Simulation summary

HCOOH* dissociation to HCOO* + H* on (CH3)3CN/Mo(110) with 1.7 (CH3)3CN species/nm², 1.75 nm² cell / r2SCAN+rVV10//rev-vdW-DF2 (remark: the same calculation in rev-vdW-DF2 missed its lab check on clean surfaces' barriers; any barrier to entering the layer is left out; further bonds break past the saddle) / Ea,app (from the gas-phase reactant): -1.54 eV